When an In atom (bonded to 5 O; to 6 O without the defect; 2.42 Å from the defect) at an O vacancy (charge +2; the missing O was bonded to 1 In, 1 Ga and 2 Zn; nearest metals Zn at 2.2 Å, Zn at 2.4 Å, In at 2.4 Å, Ga at 3.0 Å and In at 3.6 Å) in amorphous InGaZnO4 is calculated with LAK on r²SCAN geometries (remark: such values missed their lab check, which had only other elements; a learned potential made the glass; includes a lasting rearrangement of the glass), the ¹¹⁵In NMR quadrupolar coupling parameter C_Q is -224 MHz.

When an In atom (bonded to 5 O at 2.08 to 2.21 Å) (the highest in coupling of 3 such) in amorphous In2O3 (melt-quench model no. 1, without defects) is calculated with LAK on r²SCAN geometries (remark: such values missed their lab check, which had only other elements; a learned potential made the glass), the ¹¹⁵In NMR quadrupolar coupling parameter C_Q is 182 MHz.